DFT results

r2SCAN+rVV10 predicts that R-3m Bi4Se3(0001) on R-3c Ga2O3(0001) (remark: this method failed a lab check: work of separation) has a work of separation of 0.479 J m-2.